Calculated properties

An ordered monolayer of the phosphonic acid C18H39O3P (R-PO(OH)2 → RPO3H* + H*, R = octadecyl, H* on a surface anion) on clean anatase TiO₂(101) surface was studied in r2SCAN+rVV10 on rev-vdW-DF2 geometries (remark: not checked against measurements; a small difference, which magnifies errors), where its reaction energy per added molecule (on going from 2.58 to 3.45 per nm², negative if favourable) equals -3.4 eV. Within BEEF-vdW on rev-vdW-DF2 geometries, an ordered monolayer of the phosphonic acid C12H11O3P (R-PO(OH)2 → RPO3H* + ½ H2, R = biphenyl-4-yl) on unmodified tungsten (110) (remark: not checked against measurements; a small difference, which magnifies errors) is found to have a reaction energy per added molecule (on going from 3.54 to 4.04 per nm², negative if favourable) of -2.6 eV and a reaction energy per added molecule (on going from 4.04 to 4.72 per nm², negative if favourable) of -2.9 eV. Within HSE06-D3(BJ)//r2SCAN+rVV10, an inhibitor layer of butylphosphonic acid (bound by BuPO3H2 + OH* → PC4H10O3* + H2O) on hydroxylated ZrO₂(-111) in the monoclinic phase, with 4.5 bridging OH/nm² (1.33 nm² cell) (remark: r2SCAN+rVV10 missed its lab check on layers' densities and losses) is found to have a reaction energy per added molecule (from 0 to 0.8 per nm²) of -2.11 eV, a reaction energy per added molecule (from 0.8 to 1.5 per nm²) of -2.55 eV, a reaction energy per added molecule (from 1.5 to 2.3 per nm²) of -2.80 eV, a reaction energy per added molecule (from 2.3 to 3 per nm²) of -1.47 eV, a reaction energy per added molecule (from 3 to 3.8 per nm²) of -1.39 eV and a reaction energy per added molecule (from 3.8 to 4.5 per nm²) of -1.59 eV. Within HSE06-D3(BJ)//r2SCAN+rVV10, an inhibitor layer of CF3COOH (bound by CF3COOH + OH* → C2O2F3* + H2O) on amorphous HfO₂ surface with an OH density of 6.7 nm⁻² (1.19 nm² cell) (remark: r2SCAN+rVV10 missed its lab check on layers' densities and losses; one patch of a glass that a learned potential made) is found to have a reaction energy per added molecule (from 0 to 0.8 per nm²) of -0.88 eV, a reaction energy per added molecule (from 0.8 to 1.7 per nm²) of -0.94 eV, a reaction energy per added molecule (from 1.7 to 2.5 per nm²) of -0.69 eV, a reaction energy per added molecule (from 2.5 to 3.3 per nm²) of -0.47 eV, a reaction energy per added molecule (from 3.3 to 4.2 per nm²) of 0.00 eV and a reaction energy per added molecule (from 4.2 to 5 per nm²) of 0.45 eV. Within r2SCAN+rVV10 on rev-vdW-DF2 geometries, an ordered monolayer of the thiol C11H24OS (R-SH → RS* + H*, R = 11-hydroxyundecyl, H* on a surface anion) on adsorbate-free monoclinic WO₃(001) surface (remark: not checked against measurements; a small difference, which magnifies errors; at one density or more, protons moved, so the layer isn't quite the equation's product) is found to have a reaction energy per added molecule (on going from 1.84 to 3.69 per nm², negative if favourable) of -2.2 eV. Within r2SCAN+rVV10 on rev-vdW-DF2 geometries, an ordered monolayer of the thiol C2H6S (R-SH → RS* + ½ H2, R = ethyl) on bare Cu(111) (remark: not checked against measurements; without the metal adatoms that real thiolates bind; a small difference, which magnifies errors) is found to have a reaction energy per added molecule (on going from 3.64 to 4.55 per nm², negative if favourable) of -1.4 eV and a reaction energy per added molecule (on going from 4.55 to 5.21 per nm², negative if favourable) of -1.4 eV. An inhibitor layer of ethanethiol (bound by EtSH → C2H5S* + ½ H2) on bare Ru(0001) slab (1.57 nm² cell) was studied in RPBE//r2SCAN+rVV10 (remark: r2SCAN+rVV10 missed its lab check on layers' densities and losses), where its reaction energy per added molecule (from 4.4 to 5.1 per nm²) equals -0.25 eV, its reaction energy per added molecule (from 5.1 to 5.7 per nm²) equals 0.01 eV, its reaction energy per added molecule (from 5.7 to 6.3 per nm²) equals 0.81 eV and its reaction energy per added molecule (from 6.3 to 7 per nm²) equals 1.51 eV. An inhibitor layer of acetylacetone (enol) (bound by Hacac + OH* → C5H7O2* + H2O) on wurtzite CoO(0001) with 5.7 bridging OH per nm² (a model of cobalt's native oxide) (1.40 nm² cell) was studied in rev-vdW-DF2//r2SCAN+rVV10 (remark: r2SCAN+rVV10 missed its lab check on layers' densities and losses; this method nearly closes the oxide's gap), where its reaction energy per added molecule (from 0 to 0.7 per nm²) equals -0.65 eV, its reaction energy per added molecule (from 0.7 to 1.4 per nm²) equals -0.62 eV, its reaction energy per added molecule (from 1.4 to 2.1 per nm²) equals -0.72 eV, its reaction energy per added molecule (from 2.1 to 2.8 per nm²) equals -0.36 eV and its reaction energy per added molecule (from 2.8 to 3.6 per nm²) equals 0.42 eV. Within rev-vdW-DF2, an ordered monolayer of the carboxylic acid C9H18O2 (R-COOH → RCOO* + ½ H2, R = octyl) on bare Au(111) (remark: not checked against measurements; without the herringbone reconstruction; a small difference, which magnifies errors) is found to have a reaction energy per added molecule (on going from 3.92 to 4.58 per nm², negative if favourable) of -0.4 eV and a reaction energy per added molecule (on going from 4.58 to 5.49 per nm², negative if favourable) of -0.6 eV. An inhibitor layer of (dimethylamino)trimethylsilane (bound by SiMe3(NMe2) → SiMe3(NMe2)*) on amorphous Al₂O₃ slab terminated by 7.2 F per nm² (1.11 nm² cell) was studied in ωB97M-V//r2SCAN+rVV10 (remark: r2SCAN+rVV10 missed its lab check on layers' densities and losses; one more molecule would fit; one patch of a glass that a learned potential made; the slab has a lower form), where its reaction energy per added molecule (from 0 to 0.9 per nm²) equals -2.00 eV and its reaction energy per added molecule (from 0.9 to 1.8 per nm²) equals -0.85 eV. Within rev-vdW-DF2, an ordered monolayer of the sulfonic acid C4H10O3S (R-SO3H → RSO3* + H*, R = butyl, H* on a surface anion) on bare (111) surface of Cu₂O (remark: not checked against measurements; a non-stoichiometric surface may be more stable; a small difference, which magnifies errors; at one density or more, not every molecule is bonded to the surface; at one density or more, protons moved, so the layer isn't quite the equation's product; at one density or more, includes a rearrangement of the surface) is found to have a reaction energy per added molecule (on going from 3.23 to 4.84 per nm², negative if favourable) of -0.8 eV. Within r2SCAN+rVV10, an inhibitor layer of butanethiol (bound by BuSH → C4H9S* + H*, opening a bond of the surface) on dried a-SiO₂ with strained, exposed Si sites and 1.4 free OH/nm² (1.45 nm² cell) (remark: this method missed its lab check on layers' densities and losses; one more molecule would fit; one patch of a glass that a learned potential made; sensitive to the site; the slab has a lower form) is found to have a reaction energy per added molecule (from 0 to 0.7 per nm²) of -2.75 eV and a reaction energy per added molecule (from 0.7 to 1.4 per nm²) of -1.36 eV. Within optB88-vdW//r2SCAN+rVV10, an inhibitor layer of bis(dimethylamino)dimethylsilane (bound by SiMe2(NMe2)2 + H* → SiC4H12N* + C2H7N) on beta-Si₃N₄ (0001) with 6.0 OH and 6.0 NH groups per nm² (1.50 nm² cell) (remark: r2SCAN+rVV10 missed its lab check on layers' densities and losses; the slab has a lower form) is found to have a reaction energy per added molecule (from 0 to 0.7 per nm²) of -1.27 eV, a reaction energy per added molecule (from 0.7 to 1.3 per nm²) of -1.25 eV, a reaction energy per added molecule (from 1.3 to 2 per nm²) of -1.31 eV and a reaction energy per added molecule (from 2 to 2.7 per nm²) of 0.18 eV. Within HSE06-D3(BJ)//r2SCAN+rVV10, an inhibitor layer of aniline (bound by aniline + OH* → C6H6N* + H2O) on amorphous InGaZnO₄ surface with an OH density of 6.9 nm⁻² (1.16 nm² cell) (remark: r2SCAN+rVV10 missed its lab check on layers' densities and losses; one patch of a glass that a learned potential made; sensitive to the site; the slab has a lower form) is found to have a reaction energy per added molecule (from 0 to 0.9 per nm²) of -0.46 eV, a reaction energy per added molecule (from 0.9 to 1.7 per nm²) of -0.27 eV, a reaction energy per added molecule (from 1.7 to 2.6 per nm²) of -0.27 eV, a reaction energy per added molecule (from 2.6 to 3.4 per nm²) of -0.10 eV, a reaction energy per added molecule (from 3.4 to 4.3 per nm²) of 0.17 eV and a reaction energy per added molecule (from 4.3 to 5.2 per nm²) of 0.64 eV. An ordered monolayer of the phosphonic acid C18H39O3P (R-PO(OH)2 → RPO3* + H2, R = octadecyl) on unmodified molybdenum (110) was studied in r2SCAN+rVV10 on rev-vdW-DF2 geometries (remark: not checked against measurements; a small difference, which magnifies errors), where its reaction energy per added molecule (on going from 3.58 to 4.09 per nm², negative if favourable) equals -4.2 eV and its reaction energy per added molecule (on going from 4.09 to 4.77 per nm², negative if favourable) equals -4.5 eV. Within rev-vdW-DF2//r2SCAN+rVV10, an inhibitor layer of 1-hexyne (bound by BuCCH → C6H9* + ½ H2) on bare TiN(100) (1.78 nm² cell) (remark: r2SCAN+rVV10 missed its lab check on layers' densities and losses; its electronic state is in doubt; the full layer is unfavourable at 200 °C and 100 Pa) is found to have a reaction energy per added molecule (from 5 to 5.6 per nm²) of -0.41 eV and a reaction energy per added molecule (from 5.6 to 6.2 per nm²) of 0.38 eV.